DFT results

Task: estimate the r2SCAN+rVV10 result for a bilayer of SnSSe (S-Sn-Se from the bottom) on SnSSe (Se-Sn-S from the bottom) in AcB BcA stacking (sites lettered from the bottom, anions in capitals) (remark: not checked against measurements).
Answer: energy relative to AcB CaB stacking 82.72 meV per unit cell and vertical separation between the closest atomic planes of neighboring layers 3.798 Å